Simulation summary

We ran B3LYP-D4/C-PCM with no outer waters on the [Pt(C₃H₂O₄)(OH)₂(H₂O)₂] species in an aqueous medium (octahedral, singlet, ligand bound by 2 carboxyl O; ligand, in any protonation state: malonate) and found that its largest harmonic vibrational wave number ν̃ is 3762 1/cm.
When aqueous [As(C4H2O6)(OH)3]²⁻ (octahedral, singlet, ligand bound by 2 alcohol O and 1 carboxyl O; ligand, in any protonation state: L-tartrate) is calculated with B3LYP-D4/C-PCM with no outer waters, the largest harmonic vibrational wave number ν̃ is 3774 1/cm.
We ran B3LYP-D4/C-PCM with no outer waters on the aqueous [Ti(H₂PO₄)(OH)(H₂O)₄]⁺ ion (octahedral, doublet, ligand bound by 1 phosphoryl O, protonated at phosphoryl O ×2; ligand, in any protonation state: phosphate) and found that its largest harmonic vibrational wave number ν̃ is 3823 1/cm.
We ran B3LYP-D4/C-PCM with no outer waters on aqueous [Sc(C6H5O7)(OH)(H2O)3]⁻ (distorted capped trigonal prismatic, singlet, ligand bound by 1 alcohol OH and 2 carboxyl O, protonated at coordinated alcohol O; ligand, in any protonation state: citrate) and found that its largest harmonic vibrational wave number ν̃ is 3839 1/cm.